First-principles data

At the r²SCAN+rVV10 level, KBr (Pm-3m) shows a mean on-site interatomic force constant (IFC) for K of 26 N/m and a mean on-site interatomic force constant (IFC) for Br of 33 N/m.

According to r²SCAN, BiSc3S6 (P21/m) has a mean on-site interatomic force constant (IFC) for Bi of 81 N/m, a mean on-site interatomic force constant (IFC) for Sc of 120 N/m and a mean on-site interatomic force constant (IFC) for S of 110 N/m.

At the r²SCAN+U level, Mg2VO4 (I41/amd) shows a mean on-site interatomic force constant (IFC) for Mg of 184 N/m, a mean on-site interatomic force constant (IFC) for V of 458 N/m and a mean on-site interatomic force constant (IFC) for O of 218 N/m.

At the r²SCAN level, RbHgF5 (C2/m) shows a mean on-site interatomic force constant (IFC) for Rb of 30 N/m, a mean on-site interatomic force constant (IFC) for Hg of 611 N/m and a mean on-site interatomic force constant (IFC) for F of 101 N/m.

According to r²SCAN+rVV10, BaSrMgSb2 (Cmc21) has a mean on-site interatomic force constant (IFC) for Ba of 50 N/m, a mean on-site interatomic force constant (IFC) for Sr of 71 N/m, a mean on-site interatomic force constant (IFC) for Mg of 66 N/m and a mean on-site interatomic force constant (IFC) for Sb of 79 N/m.

According to r²SCAN+rVV10, C2H8ONI (P-1) has a mean on-site interatomic force constant (IFC) for C of 829 N/m, a mean on-site interatomic force constant (IFC) for H of 241 N/m, a mean on-site interatomic force constant (IFC) for O of 491 N/m, a mean on-site interatomic force constant (IFC) for N of 957 N/m and a mean on-site interatomic force constant (IFC) for I of 31 N/m.

According to r²SCAN, Mn3GeC (I4/mcm) has a mean on-site interatomic force constant (IFC) for Mn of 190 N/m, a mean on-site interatomic force constant (IFC) for Ge of 153 N/m and a mean on-site interatomic force constant (IFC) for C of 236 N/m.

According to r²SCAN, Li6PS5I (Cc) has a mean on-site interatomic force constant (IFC) for Li of 43 N/m, a mean on-site interatomic force constant (IFC) for P of 382 N/m, a mean on-site interatomic force constant (IFC) for S of 140 N/m and a mean on-site interatomic force constant (IFC) for I of 32 N/m.